{"formula": "(100)-oriented Si₀.₅Ge₀.₅ with a 2×1 surface whose dimer atoms each carry one H", "case": "etch step (*Ge)2(*GeH)SiF + HF(g) + H2O(g) → (*Ge)(*GeH)SiF2 + *GeH + H2O(g) (HF breaking the Si-Ge back bond, with H2O as the proton's relay), reacting Si: initial d(Si-F) = 1.61 Å, d(Si-Ge) = 2.38, 2.39, 2.45 Å, 2.39 Å bond broken, 1.22 nm² supercell", "xc": "r2SCAN+rVV10", "remark": "not checked against measurements; one random arrangement of the alloy", "total binding energy of the two coadsorbed reactants relative to the free molecules and surface (negative if bound) [eV]": -0.95, "ΣE(isolated products) − ΣE(isolated reactants) [eV]": -0.84, "energy change on forming the adsorbed products from the separated reactants [eV]": -1.20, "desorption energy of the gas-phase product [eV]": 0.36}